Computed values

hybrid DFT (HSE06) gives the (Ga_Al–Cl_O) defect complex in α-Al2O3 [#167] (charge 0, spin 1/2, about C1 symmetry, nucleus: Cl with 3 Al at 2.13 to 2.23 Å and 1 Ga at 2.43 Å, part of the defect, 2.43 Å from the atom with the most spin) (remark: this charge is never the stable one) a local spin population from Voronoi analysis of 0.046 electrons, a s-projected spin magnetization within the atom's PAW sphere of 0.004 electrons, an integrated p spin density inside the atomic PAW sphere of 0.016 electrons and an atomic d spin population ρd (PAW sphere) of 0.013 electrons.

HSE06 on r²SCAN+rVV10 geometries gives strontium- and zirconium-codoped wurtzite AlN, with 4.17% and 4.17% of cation sites occupied, respectively (no applied stress, one quasirandom Al44Sr2Zr2N48 supercell, single-domain homogeneous reversal by way of the h-BN-type structure) a calculated electronic band gap (at the transition state) of 3.47 eV.

transition-state theory on PBEsol with r²SCAN+rVV10's prefactor predicts that a single Co adatom on Zn(0001) (remark: the same calculation in r2SCAN+rVV10 missed its lab check on barriers; the adatom is metastable, as it's lower once it enters or rearranges the surface; functionals disagree on its spin) has a single-path hopping rate in the most favorable direction at 25 °C of 5.7e+08 s⁻¹, a single-path hopping rate in the most favorable direction at 100 °C of 3.2e+09 s⁻¹, a single-path hopping rate in the most favorable direction at 250 °C of 2.3e+10 s⁻¹ and a single-path hopping rate in the most favorable direction at 400 °C of 7e+10 s⁻¹.

DFT (r2SCAN) predicts that the (H_i–Ti_Hf) defect complex in baddeleyite-type HfO2 (total spin moment of 0 μB in the +1 charge state and 1 μB in the 0 charge state, with a metastable structure in the +1 charge state) (remark: such energies were too low in their lab check) has a photon energy of vertical emission on electron capture at charge +1, if radiative of 0.78 eV and a Franck-Condon photoionization energy for electron release from charge 0 of 2.63 eV.

DFT (r2SCAN) predicts that an O atom (bonded to 2 In and 1 Ga; to 3 In without the defect; 2.10 Å from the defect) at an O vacancy (charge 0; the missing O was bonded to 2 In and 1 Ga; nearest metals In at 1.7 Å, In at 1.9 Å, Ga at 2.0 Å, In at 3.6 Å and In at 3.8 Å) in amorphous oxide of In and Ga in the atomic ratio 2:1 (remark: not checked against measurements; a learned potential made the glass; with the core hole its sign may differ) has an initial-state O 1s core-level shift (CLS) from the mean O binding energy in the defect-free film of -0.14 eV and an O 1s binding energy shift without final-state effects, relative to the same atom in the absence of the defect of 0.22 eV.

hybrid DFT (HSE06) gives K on Ga's site in beta-Ga2O3 [C2/m] (charge +1, spin 3/2, on the Ga site with 4 O at a mean 1.84 Å, about C1 symmetry, nucleus: O with 2 Ga at 1.98 to 1.99 Å and 1 K at 2.22 Å, with the most spin) (remark: a lower, rearranged state exists) a ¹⁷O HFC principal value Aii (lowest in magnitude) of 26.8 MHz, an oxygen-17 hyperfine interaction tensor eigenvalue with the middle absolute value of 27.3 MHz, a ¹⁷O principal hyperfine coupling constant (largest in magnitude) of -104 MHz and a core correction A1c to the ¹⁷O Fermi-contact hyperfine coupling of 37.6 MHz.

DD-PBE0 on HSE06 geometries predicts that the (C_N–C_N) defect complex in hexagonal BN (q = +1, S = 1/2, near-C_2v symmetry, at the experimental lattice constants) has a spin population summed over all B atoms of 0.14 electrons, a spin population summed over all C atoms of 0.55 electrons and a spin population summed over all N atoms of 0.31 electrons.

DFT (r2SCAN) gives the (Be_C–Be_C) defect complex in cubic diamond (C) (energetically preferred configuration in each charge state) a defect relaxation volume in charge state -2 at EF = E_VBM of 7.7 Å3, a defect relaxation volume in charge state -2 at EF = E_CBM of 6.0 Å3, a biaxial strain coefficient of the formation energy ((001) plane, tensile strain positive) in charge state -2, Fermi energy at the valence-band maximum of -385 meV/%, a dE_f/dε for uniaxial stress ∥ [110] (ε > 0 in tension, q = -2, EF = E_VBM, min. over orientations) of -273 meV/% and a max. dE_f/dε over orientations (uniaxial stress ∥ [110], tensile ε > 0, q = -2, EF = E_VBM) of -107 meV/%.

r²SCAN-D4/SMD//B3LYP-D4 predicts that the aqueous cleavage of the Si-O bond of Si(OH)2-O in the ring Si(OH)2O(SiH2O) (a cluster model of strained SiO2) by HO2⁻ (keeping its O-O bond) (associative pathway, 3 additional explicit waters, etchant concentration 1 mol/L) (remark: this method missed its lab check) has a ΔG of the reactant complex vs. separated reactants (25 °C) of -29.0 kJ/mol, a Gibbs free energy of the first transition state (Si-O bond formation) relative to the separated reactants at 25 °C of 2.4 kJ/mol, a G(adduct intermediate) − G(separated reactants) at 25 °C of -50.6 kJ/mol, a relative free energy of TS2 at 25 °C (Si-O cleavage, separated reactants taken as zero) of -45.6 kJ/mol and a G(product complex) − G(separated reactants) at 25 °C of -104.8 kJ/mol.

DFT (r2SCAN) predicts that an O atom (bonded to 4 In; 3.10 Å from the defect) at an O vacancy (charge +2; the missing O was bonded to 3 In; nearest metals In at 2.0 Å, In at 2.3 Å, Zn at 3.3 Å, In at 3.3 Å and In at 3.6 Å) in amorphous oxide of In and Zn in the atomic ratio 2:1 (remark: such values missed their lab check; a learned potential made the glass; the structure isn't a minimum in HSE06; includes a lasting rearrangement of the glass) has a C_Q(¹⁷O) of -2.02 MHz and an electric field gradient asymmetry parameter of 0.78.

r²SCAN+rVV10//rev-vdW-DF2 gives the reaction Zr(CH3)2Cp2* → Zr(cyclo[CCHCHCHCH])(CH3)2(Cp)* + H* on Si-terminated ZrSi2(021) (axes c < a < b) (remark: this method puts whole depositions too far uphill) a ΔE_rxn (species adsorbed separately) of -0.83 eV.

CCSD(T)//ωB97X-D3(BJ) gives the gas-phase oxidative addition RhCp + SiHCl3 → RhH(SiCl3)Cp (remark: the same calculation in ωB97M-V missed its lab check on transition metals' reaction enthalpies; an atom bridges the metal and another atom in the product) a ΔH of reaction at 298 K of -236.8 kJ/mol.

rev-vdW-DF2 predicts that the reaction CH3C(O)2CHC(CH3)O* → CH3C(O)2CHC(CH2)O* + H* on Ir(100) has a TS C···H distance (bond cleavage) of 1.33 angstrom, an imaginary frequency of the transition state (magnitude, rigid slab) of 439 cm⁻¹, a net atomic Bader charges summed over the adsorbate in the transition state of -1.18 e and a ZPE correction to the forward barrier of -0.13 eV.

RPBE//rev-vdW-DF2 predicts that the reaction Ti(N(CH3)2)3Cp(g) + 2 H2(g) + 2 SiH4(g) → TiSi2(s) + 3 HCN(g) + 8 CH4(g) (remark: this method missed its lab check, putting depositions too far uphill) has a reaction energy (electronic) of -3.79 eV, a Gibbs reaction energy at 200 °C, all gases at 1 bar each of -7.80 eV, a Gibbs reaction energy at 300 °C, all gases at 1 bar each of -8.69 eV and a Gibbs reaction energy at 400 °C, all gases at 1 bar each of -9.56 eV.

harmonic transition-state theory on optB88-vdW//rev-vdW-DF2 gives the fragmentation of adsorbed Ni(PF3)3 into Ni(PF3)2 and PF3 adspecies on Al-terminated Ni2Al3(10-11) (remark: the same calculation in rev-vdW-DF2 missed its lab check on barriers; no saddle was found on the path) a log10 of the forward rate constant in s⁻¹ at 200 °C of 12.5, a log10 of the forward rate constant in s⁻¹ at 300 °C of 12.7 and a log10 of the forward rate constant in s⁻¹ at 400 °C of 12.8.

ωB97M-V/SMD//B3LYP-D4 gives the aqueous cleavage of the Si-N bond of Si(NHSiH3)(NH2)2-NH2 (a cluster model of silicon nitride) by OH⁻ with N(CH3)4⁺ (3 further explicit waters, etchant at 1 mol/L, its parts already together, associative path) (remark: this method missed its lab check; the change with temperature is unreliable; ωB97M-V's Si-N barriers are far below those from measured etch rates) an effective activation Gibbs energy at 80 °C (maximum rise above the lowest preceding minimum, reactants included) of 79.0 kJ/mol and a log10 of the Eyring rate constant per bond (s⁻¹) at 80 °C and 1 M preassociated etchant of 1.2.

BEEF-vdW on rev-vdW-DF2 geometries predicts that an ordered monolayer of the phosphonic acid C10H6F17O3P (R-PO(OH)2 → RPO3* + H2, R = 1H,1H,2H,2H-perfluorodecyl) on bare Co(0001) (3.81 molecules per nm², 2 per cell) (remark: this kind of calculation missed its lab check; such changes were mostly too negative) has a ΔWF upon coating of 0.99 eV.

B2GP-PLYP-D3(BJ)//ωB97X-D3(BJ) gives gaseous Co(acac)(C4H6)⁺ (quartet, cation of: (acetylacetonato)(butadiene)cobalt) (remark: a ground state's spin is unsure) a doublet-state electronic energy with respect to the quartet state of 0.37 eV.

harmonic transition-state theory on RPBE//rev-vdW-DF2 gives the reaction HI* → H* + I* on Rh(111) precovered with 1.3 hfac per nm² (1.57 nm² cell, hfac: hexafluoroacetylacetonate) (remark: the saddle is mainly another motion than the bond's breaking) a log10 of the forward rate constant in s⁻¹ at 200 °C of 11.2, a log10 of the forward rate constant in s⁻¹ at 300 °C of 11.5, a log10 of the forward rate constant in s⁻¹ at 400 °C of 11.7 and a log10 of the reverse rate coefficient in s⁻¹ per surface site at 300 °C, for unit coverages of the reacting species of -2.9.

r²SCAN+rVV10 predicts that a gain peak (mostly the symmetric C-H stretch of CH3 bonded to Si) in the infrared difference spectrum (after less before, reacting groups only, field normal to the surface, 20 cm-1 line width) of the step Ge-H* + SiMe3(NMe2) → Ge-SiMe3* + HNMe2 on H-saturated Ge(100)-2×1 (two H per dimer, one on each Ge) (cell area 1.3 nm²) (remark: not checked against measurements; the product may have lower forms) has an increase in IIR per cell, reported as one line of the same peak amplitude of 6.4 km/mol.

hybrid DFT (HSE06) predicts that V_Ge near the SiO2/Si0.75Ge0.25(001) interface with Si0.75Ge0.25 coherently strained to Si (at a depth of 4.7 Å in the Si0.75Ge0.25 from interface 2, with 1 Ge + 3 Si as nearest neighbors) (remark: one site in one model; shallow levels aren't counted; a nearby site is lower; a lower state of another sort isn't counted; the defect moves or rebonds away from this site) has a q(EF = E_VBM), Si0.75Ge0.25 of 0.00 e and a stable charge state at the CBM of Si0.75Ge0.25 of -2 e.

rev-vdW-DF2 gives the band of the bend of OH bonded to Si (mixed with the antisymmetric Si-O stretch of O bonded to two Si; the higher in wavenumber of 2 such; one mode per cell) at the reacting site after the step O-SiMe3* + SiH(NMe2)3 → O-SiH(NMe2)2* + SiMe3(NMe2) (earlier: SiMe3(NMe2) binds at O-H and loses NMe2 as HNMe2) on α-cristobalite SiO2(101) slab bearing 4.9 single silanols (≡Si-OH) per square nanometer of surface (cell area 1.6 nm²) (remark: not checked against measurements; the product may have lower forms) an IR intensity per cell with the field normal to the surface of 66 km/mol.

DFT (r2SCAN) predicts that interstitial Br in Ti2N [P42/mnm] (under 1 bar of Br2, if no compound forms) (remark: not checked against measurements) has a log₁₀ ceq (dissolved Br atoms per host atom, T = 100 °C) of -57.6, a log₁₀ ceq (dissolved Br atoms per host atom, T = 400 °C) of -34.0 and a log₁₀ ceq (dissolved Br atoms per host atom, T = 800 °C) of -23.0.

DFT (r2SCAN) predicts that GaN, layered hexagonal, buckling suppressed by constraint, cation-site dopants Mg (8.33%) and Sn (8.33%) (zero stress, one Ga40Mg4Sn4N48 special quasirandom structure (SQS)) (remark: not checked against measurements) has an E − Ewz of 407.8 meV per formula unit.

HSE06 on r²SCAN geometries gives a Zn atom (bonded to 4 O at 1.90 to 2.06 Å) (the higher in coupling of 2 such) in amorphous mixed oxide of indium, gallium and zinc in the atomic proportions 2:1:3 (quenched sample no. 5, free of defects) (remark: such values missed their lab check; a learned potential made the glass) a C_Q (e²qQ/h) of ⁶⁷Zn of 31.0 MHz.

harmonic transition-state theory on optB88-vdW//rev-vdW-DF2 gives the reaction HI* → H* + I* on Ru(0001) precovered with 2.5 acac per nm² (1.59 nm² cell, acac: acetylacetonate) (remark: the same calculation in rev-vdW-DF2 missed its lab check on clean surfaces' barriers; the layer rearranges into a higher form than its reference, and a lower one may exist; a lower path, on which other bonds change too, may exist; the saddle is mainly another motion than the bond's breaking) a log10 of the reverse rate coefficient in s⁻¹ per surface site at 300 °C, for unit coverages of the reacting species of -11.9.

hybrid DFT (HSE06) gives interstitial Ru in wurtzite GaN [P63mc] (charge +1, spin 1/2, about Cs symmetry, nucleus: N with 4 Ga at 1.92 to 2.03 Å and 1 Ru at 2.50 Å, 2.5 Å from the atom with the most spin) (remark: this charge is never the stable one) a ¹⁴N principal hyperfine coupling constant (smallest in magnitude) of 55.0 MHz, a principal component of A(¹⁴N) with the second-largest magnitude of 55.4 MHz, a ¹⁴N hyperfine A-tensor eigenvalue with the largest absolute value of 72.0 MHz and a core spin-polarisation contribution to the ¹⁴N Fermi contact term of -4.88 MHz.

rev-vdW-DF2 gives an ordered monolayer of the carboxylic acid C12H25NO2 (R-COOH → RCOO* + ½ H2, R = 11-aminoundecyl) on bare Mo(110) substrate (remark: this kind of calculation missed its lab check; at one density or more, a carboxylate has bent over, and binds through its carbon too) a most stable coverage by energy per molecule (among 3.58, 4.09 and 4.77) of 3.58 molecules/nm².

LAK on r²SCAN geometries predicts that a Zn atom (bonded to 4 O; 2.53 Å from the defect) at interstitial H (charge -1; as a hydroxyl; nearest metals Zn at 2.5 Å, Zn at 2.5 Å, Zn at 3.3 Å, Zn at 3.4 Å and Zn at 3.6 Å) in amorphous oxide of Ga and Zn in the atomic ratio 1:5 (remark: such values missed their lab check; a learned potential made the glass; it may ionize in a larger cell; metals trap two of the electrons, and in HSE06 such forms are almost never as stable as charge +1) has a C_Q (e²qQ/h) of ⁶⁷Zn of -7.1 MHz.

DFT-PBEsol predicts that randomly placed W atoms on Rh sites in RhAl [Pm-3m] (6.1 per 100 lattice sites, or 12% of the Rh sites) has a root mean square deviation (RMSD) of atomic positions from the lattice sites of 0.08 angstrom and a peak principal strain w.r.t. the perfect crystal of equal volume, any cell, error up to 2 percentage points of 0.6 %.

r²SCAN ΔSCF on r²SCAN+rVV10 geometries predicts that a C atom (in C3H7O; bonded to 3 H and C; one of 2 alike) of reacted iPrOH (split into C3H7O (on Ti) and H (on Ti)) on bare Ti(0001) (coverage 0.84 per nm²) (remark: its lab check passed, but had no case like this; other products may be lower) has a C 1s core-level binding energy relative to EF (calibrated against one experimental peak) of 285.01 eV.

PBEsol at r²SCAN's lattice predicts that the (H_i–F_O) defect complex in cubic Sc2O3 (defect charge 0, C1 point symmetry) has a d_min(H–Sc) at the defect (80-atom host supercell, 1 k-point) of 1.972 angstrom and a F–Sc separation averaged over 2 neighbours of the defect's fluorine atom (80-site supercell, single-k-point sampling) of 2.185 angstrom.